Calculated properties

rev-vdW-DF2//r2SCAN+rVV10 run on H/Ge(110) at a coverage of one H on every top-layer Ge atom, etch step (*Ge)(*GeH)2Ge• + FNO(g) → (*Ge)(*GeH)2GeF + NO(g) (the dangling bond taking F from FNO), periodic slab with a lateral area of 1.36 nm² (remark: r2SCAN+rVV10 missed its lab check on barriers; a lower path may exist; no saddle was found; semilocal DFT tends to lower or remove radicals' barriers) finished: largest forward energy span between any two states of the reaction profile, including desorption = 0.12 eV
HSE06 run on wurtzite GaN (P63mc), Cr on Ga's site, charge -1, spin 2, about C3v symmetry, nucleus: N with 3 Ga at 1.92 Å and 1 Cr at 2.02 Å, 2.02 Å from the atom with the most spin finished: ¹⁴N HFC principal value Aii (lowest in magnitude) = -2.78 MHz, nitrogen-14 hyperfine interaction tensor eigenvalue with the middle absolute value = -2.78 MHz, largest-magnitude principal value of the ¹⁴N hyperfine tensor = -3.73 MHz, part of the ¹⁴N hyperfine constant a_iso due to core-electron spin polarization = 0.26 MHz
transition-state theory on RPBE with r2SCAN+rVV10's prefactor run on single Ti adatom at a triangular-microfacet step edge (B step) on the (111) face of Cu (remark: the same calculation in r2SCAN+rVV10 missed its lab check on barriers) finished: Γ_hop per path for step descent at 25 °C = 0.62 s⁻¹, Γ_hop per path for step descent at 100 °C = 190 s⁻¹, Γ_hop per path for step descent at 250 °C = 130000 s⁻¹, Γ_hop per path for step descent at 400 °C = 5e+06 s⁻¹
HSE06-D3(BJ)//r2SCAN+rVV10 run on β-Si3N4(0001) with NH2 at 6.0 × 10¹⁴ cm⁻² and NH at 6.0 × 10¹⁴ cm⁻², reaction N-H* + InEt3 → N-InEt2* + C2H6 (first ligand exchange), periodic cell with a 1.50 nm² cross section (remark: r2SCAN+rVV10 missed its lab check on barriers) finished: activation energy Ea measured from the adsorbed state = 1.36 eV, ΔETS (vs. separated reactants) = 0.04 eV, reverse activation energy relative to the adsorbed products = 1.39 eV, maximum rise in energy from any state to a later one on the full reaction and desorption profile = 1.36 eV
PBEsol ΔSCF on r2SCAN+rVV10 geometries run on bare AlN(10-10), C atom (in C6H16NSi; bonded to H, 2 C and N; one of 2 alike) of reacted SiH3(NiPr2) (split into C6H16NSi (on Al and N) and H (on Al)), coverage 1.08 per nm² (remark: not checked against measurements; other products may be lower) finished: core-level C 1s binding-energy shift (relative to C bonded to H, N and 2 C in gaseous SiH3(NiPr2)) = 0.22 eV
r2SCAN-D4//rev-vdW-DF2 run on solid Cr(C10H9)2 (C10H9 has SMILES Cc1cc2cccc[c-]2c1), crystalline molecular solid, P21/c symmetry, primitive-cell Z = 2 (remark: the same calculation in rev-vdW-DF2 missed its lab check on differences between like compounds) finished: static sublimation energy without vibrational contributions = 114.3 kJ mol⁻¹, subl. enthalpy (298 K) = 109.4 kJ mol⁻¹, static sublimation energy (D4 dispersion term only) = 74.2 kJ mol⁻¹
DD-PBE0 on HSE06 geometries run on corundum (Al2O3), Cu_i-Ca_Al pair, charge -1, spin 1/2, about C3 symmetry, nucleus: Cu with 6 O at 2.10 to 2.24 Å and 1 Al at 2.14 Å, part of the defect, 2.14 Å from the atom with the most spin (remark: this charge is never the stable one) finished: net spin within the atom's Voronoi cell = 0.227 electrons
TASK run on P vacancy near the interface between Al2O3 and In-terminated InP(001), 1.9 Å into the InP from interface 2, the lower cation-terminated (001) face of InP against Al2O3, at a site bonded to 4 In (remark: one site in one model; a metastable level in HSE06; the defect moves or rebonds away from this site; includes a wider rearrangement of the stack; the same calculation in HSE06 missed its lab check) finished: thermodynamic charge transition level ε(+3/+2) referenced to the InP valence band maximum = 1.04 eV, thermodynamic charge transition level ε(+2/+1) referenced to the InP valence band maximum = 0.67 eV
PBEsol on r2SCAN geometries run on one Ge interstitial in porous carbon-doped oxide (SiCOH) with a methyl-to-Si ratio of 2/3, q = +1 e, Fermi level in mid-gap, arithmetic mean over the global-minimum sites of the cells (remark: not checked against measurements; the glass is a bond-switching model) finished: insertion energy relative to bulk Ge = 3.17 eV, solution energy relative to a free Ge atom = -0.98 eV
PBEsol run on grain boundary diffusion of N in bcc Ta along the Σ3(112)[1-10] symmetric tilt boundary (remark: the same calculation in r2SCAN missed its lab check) finished: diffusion activation energy along [1-10], including any defect formation = 2.06 eV, diffusion activation energy along [11-1], including any defect formation = 2.04 eV, activation energy in the easiest direction minus the bulk value = 0.49 eV, segregation-corrected activation energy difference, Qgb + E_seg − Q_bulk (easiest direction) = 0.07 eV
r2SCAN on r2SCAN+rVV10 geometries run on HfS2 in space group P-3m1 doped to 6.2×10²⁰ cm⁻³ with Br on the S sublattice (2.08% of sites), layered bulk, neutral dopants in a periodic supercell, undoped r2SCAN+rVV10 lattice parameters, without SOC (remark: the same calculation in HSE06 missed its lab check) finished: optical m* for n-type carriers = 0.724 m₀, plasma energy Ep without background dielectric screening = 1.09 eV
ωB97M-V/SMD//B3LYP-D4 with no outer waters run on [MoO(H2PO4)(OH)2(H2O)2] dissolved in water, distorted octahedral, doublet, ligand bound by 1 phosphoryl O, protonated at phosphoryl O ×2; ligand, in any protonation state: phosphate finished: Mo–O (ligand phosphoryl) Wiberg bond order = 0.47, Mo–oxo Wiberg bond index = 1.91, smallest Wiberg bond order among the Mo–OH bonds = 0.70, max Wiberg BO for Mo–hydroxo bonds = 0.77, lowest Mo–OH2 Wiberg bond index = 0.16, largest Mo–water Wiberg bond order = 0.30
PBEsol on HSE06 geometries run on monoclinic HfO2 (P21/c, monoclinic), W_Hf-Sr_Hf pair, charge +1, spin 1/2, about C1 symmetry, nucleus: W with 7 O at 1.80 to 2.24 Å, part of the defect, 3.87 Å from the atom with the most spin (remark: this charge is never the stable one) finished: net spin within the atom's Voronoi cell = -0.001 electrons
HSE06 run on anatase TiO2 (I41/amd), Cr on Ti's site, net spin 1 μB at charge +1 and 2 μB at charge 0 (remark: such barriers missed their lab check, and real ones can be far lower) finished: classical activation energy for electron capture at charge +1, from the CC diagram = 0.31 eV, electron capture barrier from Marcus theory (initial charge state +1) = 0.34 eV
r2SCAN+rVV10 run on polar o-phase (Pca21) Hf0.5Zr0.5O2 (001) layer between two grounded Ni (001) contacts, thickness 4 cation planes, ordered alloy, fcc Ni electrodes strained onto the film, abrupt single-domain, P with respect to cubic fluorite, at the electrode the polarization points away from (remark: not checked against measurements) finished: areal number density of film O to electrode Ni contacts = 15.1 per nm², minimum d(O–Ni) across the interface (film O, electrode Ni) = 1.87 Å, mean separation of film O and electrode Ni atoms in contact across the interface = 1.96 Å, areal number density of film Hf to electrode Ni contacts = 9.5 per nm², minimum d(Hf–Ni) across the interface (film Hf, electrode Ni) = 2.76 Å, mean separation of film Hf and electrode Ni atoms in contact across the interface = 3.16 Å
r2SCAN run on amorphous In-Ga-Zn-O (In:Ga:Zn = 10:1:1), O atom (bonded to 4 In; 3.10 Å from the defect) at interstitial H (charge -1; as H on metal; nearest metals In at 1.7 Å, In at 2.0 Å, In at 3.1 Å, In at 3.5 Å and Ga at 3.7 Å) (remark: not checked against measurements; a learned potential made the glass; usually not the lowest form at this charge; without the cell's charged background, about 0.2 eV higher per unit of positive charge; with the core hole its sign may differ) finished: O 1s binding energy shift in the initial-state approximation, relative to the O mean in the pristine film = 0.21 eV, initial-state oxygen 1s core-electron binding energy minus that of the same atom without the defect = -0.27 eV
ωB97M-V//ωB97X-D3(BJ) run on gaseous AsMe2(NHtBu), name: (tert-butylamino)dimethylarsine (remark: not checked against measurements) finished: ionisation energy (vertical) = 8.33 eV, adiabatic ionization energy = 7.44 eV
ωB97M-V/SMD//B3LYP-D4 with no outer waters run on [WO2(C2H2O3)(OH)]⁻ anion in water, distorted square pyramidal, singlet, ligand bound by 1 alcohol O and 1 carboxyl O; ligand, in any protonation state: glycolate finished: IAO partial charge of W = 2.08 e, intrinsic atomic orbital charge on the glycolate ligand = -1.12 e, q_IAO(OH ligand) = -0.43 e, IAO atomic charge averaged over the oxo O atoms = -0.76 e, IAO charge on the most positive H = 0.410 e
r2SCAN-D4//ωB97X-D3(BJ) run on entrance-channel complex of gas-phase protonolysis, Mo(N(CH3)2)4 + HCOOH → Mo(N(CH3)2)3(HCOO) + HN(CH3)2, S = 0 (remark: not checked against measurements) finished: relative enthalpy at 298 K (vs. separated reactants) = -44.6 kJ mol⁻¹
r2SCAN run on V_O–Cl complex near the o-Hf0.5Zr0.5O2(100)/a-Al2O3 interface, d_int = 0.0 Å (in a-Al2O3, from interface #1) (remark: one site in one model; one charge is only metastable; the same calculation in HSE06 missed its lab check) finished: CTL (-1/-2) relative to the o-Hf0.5Zr0.5O2 VBM = 4.72 eV
PBE0-D3(BJ)/SMD//B3LYP-D4 run on the aqueous cleavage of the Si-O bond of Si(NH2)3-OSiH3 (a cluster model of silicon oxynitride) by HO2⁻ (keeping its O-O bond), 3 further explicit waters, etchant at 1 mol/L, associative path (remark: this method missed its lab check; the change with temperature is unreliable; probably overstates the barrier, as another protonated group would leave first) finished: log10 of the pseudo-first-order Eyring rate constant per bond in s⁻¹ at 80 °C and 1 mol/L etchant = 1.9
LAK on r2SCAN geometries run on amorphous indium gallium oxide with an atomic In:Ga ratio of 1:5, O atom (bonded to 1 In and 2 Ga; 3.84 Å from the defect) at interstitial H (charge -1; as a hydroxyl; nearest metals Ga at 2.4 Å, Ga at 2.7 Å, In at 2.7 Å, Ga at 2.8 Å and In at 3.2 Å) (remark: such values missed their lab check; a learned potential made the glass; it may ionize in a larger cell; metals trap two of the electrons, and in HSE06 such forms are almost never as stable as charge +1) finished: ¹⁷O quadrupole coupling constant (C_Q) = 4.25 MHz
r2SCAN+rVV10 run on adsorbed Ti monomer on Au(111) stretched biaxially by 3% (remark: not checked against measurements; the adatom is metastable, as it's lower once it enters or rearranges the surface; functionals disagree on its spin) finished: Ed (hopping, easiest direction) = 0.124 eV, exchange diffusion barrier with a surface atom = 0.085 eV
harmonic transition-state theory on rev-vdW-DF2 run on reaction ScBr* + H* → Sc* + HBr* on Sc/Si-terminated ScSi(010) (axes c < a < b) (remark: this method missed its lab check on barriers; the path's real top is probably higher; only an estimate, as no saddle converged) finished: log₁₀(k_−1/s⁻¹), reverse step, per site with θ = 1 for each reacting adsorbate, T = 300 °C = 13.1
r2SCAN on r2SCAN+rVV10 geometries run on x = 1.75 composition of a-SiOₓ modeled by Si40O70, reaction Si-Si + HCl → Si-Cl + H-Si of one molecule with one Si-Si bond, representative site, bond length 2.34 Å, first shell of attacked Si: 3 O + 1 Si, first shell of leaving Si: 3 O + 1 Si at 102°, 115°, 120° to the bond (remark: not checked against measurements; the glass is a bond-switching model) finished: reactant complex energy with respect to the isolated molecule and the empty glass = 0.03 eV
optB88-vdW//rev-vdW-DF2 run on the reaction SiCl2N(C(CH3)(NCH3))(CH3)* → Me-amd* + SiCl2* on Co/Si-terminated CoSi2(110), Me-amd: N,N'-dimethylacetamidinate (remark: not checked against measurements) finished: energy of reaction with all species adsorbed separately = -0.10 eV
r2SCAN run on BN (F-43m), C on B's site next to interstitial H, charge -2, C1 but nearly Cs symmetry, local vibrational mode: the highest of 3, mainly a stretch of C-H finished: vibrational frequency in the harmonic approximation = 3518 cm-1, harmonic frequency with the defect's H replaced by D = 2577 cm-1, harmonic wavenumber ν̃ with the defect's carbon-12 atom replaced by carbon-13 = 3509 cm-1
r2SCAN + Landauer transport run on Σ5 (210)[001] symmetric tilt GB in CsCl-type RuAl with W on Ru sites, number of solute atoms per unit GB area = 0.84 nm⁻² (remark: this method missed its lab check on pure metals' clean boundaries; may not be converged) finished: segregation-induced change in GB specific resistance = 0.24 fΩ m², specific resistance = 2.05 fΩ m², 1 − T̄ (T̄ = mean electron transmission probability) = 73.2 %, conductance per area from the Landauer formula = 0.3578 ×10¹⁵ S/m²
r2SCAN with a full core hole run on amorphous In-Ga-Zn-O (In:Ga:Zn = 3:2:1), O atom (neighbours Ga at 2.00 Å (which has 5 O), In at 2.06 Å (6 O), In at 2.11 Å (6 O), In at 2.20 Å (6 O)), quenched sample no. 2, free of defects, convolved with a 1 eV broadening function, energies calibrated on the observed peak of ZnO (remark: not checked against measurements; a learned potential made the glass) finished: oxygen K-edge photoabsorption cross section at peak 1 of 2 = 0.89 Mb, absolute height of the 2nd of 2 peaks in the oxygen K-edge absorption spectrum = 0.87 Mb
LDA on r2SCAN+rVV10 geometries run on orthorhombic (Pca2_1) ZrO2(001) ferroelectric capacitor with Ti-terminated TiN(111) electrodes at zero bias, 8 cation planes thick, rock-salt TiN strained to fit the film, abrupt single-domain model, polarization counted from cubic fluorite, with 1 O added for each outermost cation at its top interface (remark: not checked against measurements; such voltages were far off in lab checks, mostly with the wrong sign) finished: (φn^top − φn^bottom)/e at zero displacement field = 0.45 V
r2SCAN on HSE06 geometries run on beta-Ga2O3, Zn_Ga-Zn_Ga pair, charge -1, spin 1/2, on the Ga site with 4 O at a mean 1.84 Å and the Ga site with 4 O at a mean 1.84 Å, about Cs symmetry, nucleus: Ga with 6 O at 1.95 to 2.02 Å, 3.46 Å from the atom with the most spin (remark: the isotropic part lacks core polarization; in a test radical the isotropic part was over 25% off the all-electron value) finished: isotropic hyperfine parameter a(⁶⁹Ga) = -9.86 MHz, dipolar hyperfine coupling T(⁶⁹Ga) (A∥ = A_iso + 2T) = 0.46 MHz
PBEsol run on SiO2(101) (α-cristobalite, 4.9 single silanols/nm²), band of the O-H stretch of weakly hydrogen-bonded OH bonded to Si (the lower in wavenumber of 2 such; one mode per cell) at the reacting site before the step Ga-O-H* + HfCl4 → Ga-O-HfCl3* + HCl (earlier: GaMe3 binds at O-H and loses Me as CH4, then H2O replaces the grafted group's Me with OH, releasing CH4 (twice)), lateral cell size 1.6 nm² (remark: another conformer than in r2SCAN+rVV10) finished: average length of the stretching bonds = 0.984 Å